Formula	Space group	System	Theory	Remark	Result
the reaction CH2NH* → CH2* + NH* on Al/Ru-terminated RuAl(110)	-	-	optB88-vdW//rev-vdW-DF2	the same calculation in rev-vdW-DF2 missed its lab check	activation barrier from the adsorbed reactant 1.08 eV; energy of the transition state relative to the gas-phase reactant -0.72 eV
a-InGaZnO (In:Ga:Zn = 1:3:6)	-	O atom (bonded to 2 Ga and 1 Zn; 3.10 Å from the defect) at an O vacancy holding one H (charge -1; as H on metal; the missing O was bonded to 1 Ga and 3 Zn; nearest metals Zn at 1.5 Å, Ga at 1.7 Å, Zn at 2.0 Å, Zn at 2.3 Å and Ga at 3.4 Å)	DFT-r2SCAN	such values missed their lab check; a learned potential made the glass; metals trap two of the electrons, and in HSE06 such forms are almost never as stable as charge +1; the sign means little, as η is near 1	quadrupole coupling C_Q of ¹⁷O 4.43 MHz; field-gradient asymmetry η 0.97
ZrB₂	#191	Agᵢ diffusion	PBEsol on r2SCAN geometries	not checked against measurements	energy of the true interstitial above the lowest form, where it takes a host atom's site 3.62 eV
reaction HfSi(s) + SiH4(g) → HfSi2(s) + 2 H2(g)	-	-	RPBE//rev-vdW-DF2	not checked against measurements	electronic reaction energy -0.02 eV; reaction free energy with each gas at 1 bar (200 °C) -0.55 eV; reaction free energy with each gas at 1 bar (300 °C) -0.64 eV; reaction free energy with each gas at 1 bar (400 °C) -0.74 eV
cubic Y₂O₃	-	complex of a N substitutional on O and a Ge substitutional on Y, charge state -2, at the Y site with 6 O neighbors at 2.28 Å	DFT-r2SCAN	such values missed their lab check	initial-state O 1s binding-energy shift from the perfect crystal (mean over 2 atoms 3.7 Å from the defect's centre) -0.49 eV; initial-state O 1s binding-energy shift from the perfect crystal (one atom 3.8 Å from the defect's centre) -0.48 eV; initial-state O 1s binding-energy shift from the perfect crystal (one atom 4.0 Å from the defect's centre) -1.22 eV
antipolar Pbca Hf₀.₅Zr₀.₅O₂ (010) slab in vacuum (6 cation layers)	-	alternating Hf/Zr planes, 2 F substituting for each of 2 O per 51 Å² per side, indexed to a 10.0 × 5.2 × 5.1 Å cell	r2SCAN on r2SCAN+rVV10 geometries	not checked against measurements; the bare film is only metastable	energy change from the bare film (per O replaced by 2 F, taking up HF and giving off H2O, negative if favorable) -3.038 eV
a shorted capacitor of wurtzite GaN (0001) between SrO-ended SrVO3(001) electrodes	-	8 cation planes thick, cubic perovskite SrVO3 strained to fit the film, abrupt single-domain model	spin-polarized r2SCAN+rVV10 on geometries relaxed without spin	the same calculation in HSE06 missed its lab check; an electrode reconstructed; sensitive to spin; carriers spilled into the film in r2SCAN+rVV10, so barriers and fields reflect a pinned band edge, not the interface; in GaN, electron barriers came out too high and hole barriers too low	electron barrier (interface that the polarization points away from) 2.62 eV; electron barrier (interface that the polarization points toward) -0.81 eV; hole barrier (interface that the polarization points away from) -0.31 eV; hole barrier (interface that the polarization points toward) 3.12 eV
H-free a-SiO_xC_y with 9 at.% C (cell composition Si₄₂C₁₀O₆₄)	-	reaction Si-C + H2S → Si-SH + H-C of one molecule with one Si-C bond, at one bond of length 1.94 Å chosen for a low saddle-point energy, nearest neighbours 3 O and 1 C for the attacked Si and 4 Si for the leaving C (at 106°, 110° and 114° relative to the bond)	r2SCAN on r2SCAN+rVV10 geometries	the same calculation in r2SCAN+rVV10 missed its lab check on reaction energies; the glass is a bond-switching model	reaction energy (from the free gas and the empty glass, negative if favourable) 0.01 eV